compound	space group	case	functional	remark	E_f [eV]
GaAlIn₄As₆	Cm	neutral As vacancy (site 3 of 4), 36-atom cell, from the pure elements	DFT-r2SCAN	-	2.8
Mo₄SSe₃Te₄	Pm	neutral Se vacancy (site 3 of 3), 24-atom cell, from the pure elements	TPSS	doubtful: it includes the strain energy of another functional's geometry	3.2
AlBi₂ScO₆	R3	neutral O vacancy (next to 1 Al), 30-atom cell, from the pure elements	DFT-PBEsol	-	4.6
Ti₂WHfO₈	Cmm2	neutral Ti vacancy (site 1 of 2), 24-atom cell, from the pure elements	DFT (LDA)	doubtful: it includes the strain energy of another functional's geometry	5.2